Crystal & Space group & System & Theory & Remark & Result \\
\hline
orthorhombic CMo$_2$Si & #31 & (1 0 0) facet, 6.0 Å film & DFT-r2SCAN & - & DOS within ~0.2 eV of E$_F$ 0.422 states/eV per atom \\
trigonal zirconium titanium nitride (ZrTi$_2$N$_3$) & #164 & (10$\bar{1}$0) facet, 10.6 Å film & DFT-PBEsol & - & DOS within ~0.2 eV of E$_F$ 0.486 states/eV per atom \\
orthorhombic ruthenium diboride & - & (1 0 0) facet, 4.3 Å film & DFT (LDA) & - & DOS within ~0.2 eV of E$_F$ 0.444 states/eV per atom \\
TiTaSi4 & F222 & (110) surface, 8.3 Å film & rSCAN & - & DOS within ~0.2 eV of E$_F$ 0.507 states/eV per atom \\
MoAs2 & I4/mmm & (100) surface, 8.4 Å film & DFT-PBEsol & - & DOS within ~0.2 eV of E$_F$ 0.778 states/eV per atom \\
orthorhombic chromium(III) tantalate & #65 & (1 0 0) facet, 12.9 Å film & DFT-PBEsol & - & DOS within ~0.2 eV of E$_F$ 0.327 states/eV per atom; spin polarization around the Fermi energy 62.82 %; largest single-site spin moment (m$_{max}$) 2.246 μB \\
orthorhombic platinum nickel silicide (PtNiSi$_2$) & #26 & (0 1 0) facet, 17.6 Å film & DFT-PBEsol & - & DOS within ~0.2 eV of E$_F$ 0.443 states/eV per atom \\
fcc iridium & - & - & AM05 & - & DOS within ~0.2 eV of E$_F$ 0.963 states/eV per atom; Fermi velocity averaged over the Fermi surface 7.567 10⁵ m/s \\
FeNi2Zn & Pmmm & (110) surface, 4.1 Å film & DFT-PBE & - & DOS within ~0.2 eV of E$_F$ 0.511 states/eV per atom; spin polarization around the Fermi energy -26.43 %; largest single-site spin moment (m$_{max}$) 2.935 μB \\
Fe2SeTe & Pmmn & (100) surface, 3.9 Å film & DFT (LDA) & - & DOS within ~0.2 eV of E$_F$ 1.014 states/eV per atom; spin polarization around the Fermi energy -31.42 %; largest single-site spin moment (m$_{max}$) 1.022 μB \\
monoclinic barium nickel arsenide (BaNi$_2$As$_2$) & #12 & - & DFT-PBEsol & - & DOS within ~0.2 eV of E$_F$ 0.696 states/eV per atom \\
hexagonal indium metal & #194 & (0001) facet, 13.8 Å film & revPBE & - & DOS within ~0.2 eV of E$_F$ 0.581 states/eV per atom \\
orthorhombic intermetallic ScVSn$_2$ & #31 & - & DFT-PBEsol & - & DOS within ~0.2 eV of E$_F$ 0.702 states/eV per atom; spin polarization around the Fermi energy 13.45 %; largest single-site spin moment (m$_{max}$) 1.344 μB \\
Cu4Al3 & C2/m & (100) surface, 4.2 Å film & DFT-r2SCAN & - & DOS within ~0.2 eV of E$_F$ 0.383 states/eV per atom \\
InGaNSb & P3m1 & - & DFT-PBEsol & - & DOS within ~0.2 eV of E$_F$ 0.211 states/eV per atom \\
MoReS4 & Pmmn & sheet, 2 layers & rev-vdW-DF2 & - & DOS within ~0.2 eV of E$_F$ 0.471 states/eV per atom \\
L10 NiPd & #123 & (1 1 0) facet, 5.6 Å film & RPBE & - & DOS within ~0.2 eV of E$_F$ 1.700 states/eV per atom; spin polarization around the Fermi energy -77.71 %; largest single-site spin moment (m$_{max}$) 0.966 μB \\
intermetallic VNi$_2$ & - & (001)-cut slab, about 8 Å thick & DFT-PBE & - & DOS within ~0.2 eV of E$_F$ 1.411 states/eV per atom \\
CrNiTe2 & P-3m1 & (11-20) surface, 4.0 Å film & DFT-r2SCAN & doubtful & DOS within ~0.2 eV of E$_F$ 0.374 states/eV per atom; spin polarization around the Fermi energy 86.65 %; largest single-site spin moment (m$_{max}$) 3.360 μB \\
hexagonal tantalum niobium nitride (TaNbN$_2$) & #187 & (11$\bar{2}$0) facet, 8.9 Å film & DFT-PBEsol & - & DOS within ~0.2 eV of E$_F$ 0.375 states/eV per atom \\
tetragonal intermetallic Ir$_2$Pd & #139 & (1 0 0) facet, 4.1 Å film & DFT-PBEsol & - & DOS within ~0.2 eV of E$_F$ 1.879 states/eV per atom \\
intermetallic LaAu & - & (110)-cut slab, about 10 Å thick, with Sc for the outermost La & DFT-PBE & - & DOS within ~0.2 eV of E$_F$ 0.943 states/eV per atom \\
B1 thorium monoantimonide & - & - & DFT-r2SCAN & - & DOS within ~0.2 eV of E$_F$ 0.707 states/eV per atom; Fermi velocity averaged over the Fermi surface 6.282 10⁵ m/s \\
SrPd2P2 & I4/mmm & (100) surface, 6.3 Å film & DFT-r2SCAN & doubtful & DOS within ~0.2 eV of E$_F$ 0.444 states/eV per atom \\